First-principles data

When Sn substituting for Sb (next to 1 Ga and 3 In) in In2Ga4AlSb7 [Imm2] (1 in 14) is calculated with DFT-LDA, the calculated electronic gap between occupied and empty levels is 0.000 eV.
When a neutral tellurium-on-selenium antisite (next to 1 Pd, 2 Pt and 1 Te) in PtPdTe2Se2 [Pc, no. 7] (24-atom cell) is calculated with optPBE-vdW, the calculated electronic gap between occupied and empty levels is 0.000 eV.
When arsenic at the selenium position in KCuSe [P6_3/mmc, no. 194] (1 in 8) is calculated with HLE16, the calculated electronic gap between occupied and empty levels is 0.000 eV.
We ran SCAN+rVV10 on a neutral Na interstitial in NaInSb [P1] (36-atom cell) and found that its calculated electronic gap between occupied and empty levels is 0.000 eV.
We ran rVV10 on indium at the tin position (site 2 of 3) in Sn3GeS3Se5 [P3m1, no. 156] (1 in 12) (remark: doubtful: it relaxed to a cell whose proportions differ from the given one's by over 8%) and found that its calculated electronic gap between occupied and empty levels is 0.000 eV.
We ran r²SCAN+rVV10 on In5AlAs2Sb4 [Pm, no. 6] and found that its calculated electronic gap between occupied and empty levels is 0.148 eV.
We ran vdW-DF2 on Re substituting for Ag in chalcopyrite AgInSe2 [I-42d] (1 in 10) and found that its calculated electronic gap between occupied and empty levels is 0.000 eV.
We ran B3LYP on nitrogen at the oxygen position (site 1 of 3) in Mg3MnO4 [Pmmm, no. 47] (1 in 16) and found that its calculated electronic gap between occupied and empty levels is 0.000 eV.
When a neutral polonium-on-zinc antisite in ZnPo [F-43m, no. 216] (32-atom cell) is calculated with DFT (PBEsol), the calculated electronic gap between occupied and empty levels is 0.000 eV.
When Co substituting for Cu (site 2 of 2) in Cu3PSe4 [Pmn21] (1 in 12) is calculated with SOGGA11, the calculated electronic gap between occupied and empty levels is 0.000 eV.
When fluorine at the nitrogen position in CuBC4N4 [P-43m, no. 215] (1 in 16) is calculated with DD-r²SCANH, the calculated electronic gap between occupied and empty levels is 4.619 eV.
We ran HSE06 hybrid DFT on In2Ga3PSb4 [Cm, no. 8] and found that its calculated electronic gap between occupied and empty levels is 0.066 eV.